Computed values

KCu₂H₃Se₂O₁₀ [C2/m] | DFT (r2SCAN) | second-order elastic constant C11: 128 GPa | second-order elastic constant C12: 36.7 GPa | second-order elastic constant C13: 35.8 GPa | second-order elastic constant C22: 79.6 GPa | second-order elastic constant C23: 34.5 GPa | second-order elastic constant C33: 71.6 GPa
Ba3MgFe2O9 [P-3m1] | r2SCAN+U | second-order elastic constant C11: 236 GPa | second-order elastic constant C12: 75.1 GPa | second-order elastic constant C13: 56.1 GPa | second-order elastic constant C33: 248 GPa | second-order elastic constant C44: 69.1 GPa | second-order elastic constant C14: 22.4 GPa
YCr₆Si₆ [Amm2] | DFT (r2SCAN) | second-order elastic constant C11: 352 GPa | second-order elastic constant C12: 26.2 GPa | second-order elastic constant C13: 29.2 GPa | second-order elastic constant C22: 173 GPa | second-order elastic constant C23: 1.6 GPa | second-order elastic constant C33: 208 GPa
CaAgGe₂O₆ [C2/c] | DFT (r2SCAN) | second-order elastic constant C46: -6.9 GPa
KLaSi(CN₂)₄ [P2₁2₁2] | DFT (r2SCAN) | second-order elastic constant C11: 51.3 GPa | second-order elastic constant C12: 65.4 GPa | second-order elastic constant C13: 17.5 GPa | second-order elastic constant C22: 135 GPa | second-order elastic constant C23: 33.1 GPa | second-order elastic constant C33: 77.5 GPa
ZrRhPtCu [Pmmm] | DFT (r2SCAN) | second-order elastic constant C44: 118 GPa | second-order elastic constant C55: 108 GPa | second-order elastic constant C66: 94.1 GPa
phosphorus oxynitride [Cc] | DFT (r2SCAN) | second-order elastic constant C46: -9.6 GPa
Mg₃In₄Sn₄ [C2/m] | DFT (r2SCAN) | second-order elastic constant C44: 9.7 GPa | second-order elastic constant C55: 11.7 GPa | second-order elastic constant C66: 24.4 GPa | second-order elastic constant C15: 0.7 GPa | second-order elastic constant C25: 1.1 GPa | second-order elastic constant C35: -3.7 GPa
Na₃PaS₄ [Cmmm] | DFT (r2SCAN) | second-order elastic constant C44: 21.6 GPa | second-order elastic constant C55: 23.0 GPa | second-order elastic constant C66: 20.5 GPa
TiFe₆Al₆ [Immm] | DFT (r2SCAN) | second-order elastic constant C11: 315 GPa | second-order elastic constant C12: 29.5 GPa | second-order elastic constant C13: 76.2 GPa | second-order elastic constant C22: 323 GPa | second-order elastic constant C23: 28.5 GPa | second-order elastic constant C33: 318 GPa
EuAl2Se4 [Cccm] | r2SCAN+rVV10 | second-order elastic constant C11: 109 GPa | second-order elastic constant C12: 21.5 GPa | second-order elastic constant C13: 20.9 GPa | second-order elastic constant C22: 61.8 GPa | second-order elastic constant C23: 17.2 GPa | second-order elastic constant C33: 64.4 GPa
Zr₂CoGe₂ [C2/m] | DFT (r2SCAN) | second-order elastic constant C11: 266 GPa | second-order elastic constant C12: 111 GPa | second-order elastic constant C13: 65.8 GPa | second-order elastic constant C22: 239 GPa | second-order elastic constant C23: 91.8 GPa | second-order elastic constant C33: 282 GPa
D022 VPd₃ | DFT (r2SCAN) | second-order elastic constant C11: 239 GPa | second-order elastic constant C12: 166 GPa | second-order elastic constant C13: 153 GPa | second-order elastic constant C33: 249 GPa | second-order elastic constant C44: 110 GPa | second-order elastic constant C66: 123 GPa
PtSi₂ [Pnnm] | DFT (r2SCAN) | second-order elastic constant C44: 37.1 GPa | second-order elastic constant C55: 118 GPa | second-order elastic constant C66: 111 GPa
Ti₂CrCoPt₂Al₂ [P4̄m2] | DFT (r2SCAN) | second-order elastic constant C11: 335 GPa | second-order elastic constant C12: 87.5 GPa | second-order elastic constant C13: 143 GPa | second-order elastic constant C33: 272 GPa | second-order elastic constant C44: 118 GPa | second-order elastic constant C66: 72.4 GPa
Hg₂TeS [I4̄2d] | r2SCAN+rVV10 | second-order elastic constant C11: 60.6 GPa | second-order elastic constant C12: 45.5 GPa | second-order elastic constant C13: 46.6 GPa | second-order elastic constant C33: 60.6 GPa | second-order elastic constant C44: 20.8 GPa | second-order elastic constant C66: 16.7 GPa